{"compound": "Al at the coincidence interface of Rh(111) with Ti(0001)", "system": "most stable site, one solute atom per 1.00 nm², matched at 16:13 surface cells, rotated by 13.9°, Ti strained by 1.6% and 1.6%", "method": "r²SCAN", "remark": "an idealized interface, with no sites tried inside the Ti", "shortest Al-Rh distance from the solute [Å]": 2.65, "Bader partial charge of the Al impurity atom [e]": 2.01, "Hirshfeld spin moment of the Al solute [Bohr magnetons]": 0.00, "atomic volume of the Al solute (Voronoi) [Å³]": 14.0}